DFT results

PBEsol predicts that a (100)-oriented slab of Ca$_{2}$CuFeO$_{3}$S (≈8 Å thick, Fe → Co substitution at the outermost Fe sites) has a spin polarisation near the Fermi level of -44.80 % and a largest spin moment on one atom of 2.996 μB.